Zr3Rh7Si4 (C2/m) | DFT (r2SCAN) | magnetization M 0.0 μB per atom
La₂NTl (Cmcm, no. 63) | DFT (r2SCAN) | magnetization M 0.0 μB per atom
AlCa₄Cu₃ (Pmm2, no. 25) | DFT (r2SCAN) | magnetization M 0.0 μB per atom
Pb₄Pt (Ccce, no. 68) | DFT (r2SCAN) | magnetization M 0.0 μB per atom
rhodonite (MnO₃Si) | r2SCAN+U (remark: the magnetic order is undecided) | magnetization M 0.2 μB per atom
VSi2 (Cmcm) | DFT (r2SCAN) | magnetization M 0.0 μB per atom
Hf₃In₅ (Cmmm, no. 65) | DFT (r2SCAN) | magnetization M 0.0 μB per atom
Ag₁₆In₁₅S₁₆SbSe₁₆ (C2, no. 5) | HSEsol | magnetization M 0.0 μB per atom